According to MS2, tetragonal BiOBr [P4/nmm] (remark: without LO-TO splitting) has a highest-frequency Γ mode without LO–TO splitting of 475 cm^-1. According to r²SCAN, BaPdI4O12 [P1] has a lattice parameter a of 5.844 Å, a b-axis length of 7.376 Å, a lattice constant c of 8.102 Å, a β angle of 94.35 degrees and a γ of 112.72 degrees. According to r²SCANh, ferberite (WFeO4) (remark: in its own antiferromagnetic order) has a magnetic moment per atom of 0.00 μB/atom. According to PBE0, WCeO4Cl [Pc] has a calculated band gap of 3.85 eV.